- amorphous InGaZnO4 cooled from the melt at 270 K/ps, In atom (with a share of the trapped electrons; neighbours O at 2.12, 2.15, 2.30 and 2.31 Å; nearest metal Zn at 2.66 Å; 1.88 Å from the defect) at an O vacancy holding one H (charge -1; as H on metal; the missing O was bonded to 2 In, 1 Ga and 1 Zn; nearest metals In at 1.9 Å, Ga at 1.9 Å, Zn at 2.0 Å, In at 2.7 Å and Ga at 3.6 Å): DFT (r2SCAN) (remark: not checked against measurements; a learned potential made the glass; it may ionize in a larger cell; metals trap two of the electrons, and in HSE06 such forms are almost never as stable as charge +1; without the cell's charged background, about 0.2 eV higher per unit of positive charge; with the core hole its sign may differ) initial-state In 1s core-level binding energy shift relative to the In average in the defect-free film -0.26 eV, initial-state indium 1s core-electron binding energy minus that of the same atom without the defect -0.30 eV